* GeSiO₄ [Cmmm, no. 65], (100) facet, 6.1 Å thin film: PBE calculated smallest direct gap 3.109 eV
* rock-salt PbTe [Fm-3m]: HSE06@PBE calculated smallest direct gap 0.947 eV; vs measured: smallest direct gap 0.32 eV (rocksalt, 300 K, direct)
* Au2O3 [Fdd2], (010) surface, 12.8 Å film: BLYP calculated smallest direct gap 0.315 eV
* InGaTe2 [R-3m], (11-20) surface, 8.6 Å film: PBEsol (remark: doubtful: the gap is so narrow that the bands may be crossed or inverted) calculated smallest direct gap 0.339 eV
* θ-Al2O3 [C2/m], (100) surface, 5.7 Å film: HSE06@PBE calculated smallest direct gap 6.290 eV; vs measured: bulk Al2O3 (hR10, R-3c): band gap 8.7 eV (ceramic, >99% purity)
* Cs₂TiCl₄Br₂ [Imm2, no. 44]: HSE06 calculated smallest direct gap 2.872 eV
* AlTaO₄ [P2/c, no. 13], (001) facet, 4.9 Å thin film: HSE06@PBE calculated smallest direct gap 4.590 eV
* rutile-type MgF₂: PBE0@PBE calculated smallest direct gap 9.905 eV; vs measured: band gap 12.2 eV